First-principles data

With PBEsol, we obtain for Mg diffusion along the Σ = 5 symmetrical [001] tilt boundary on the (210) plane in body-centred cubic Mo (remark: the same calculation in r2SCAN missed its lab check) a ΔE_seg (reference: most stable solute site in bulk Mo, negative = segregation favored) of -0.53 eV.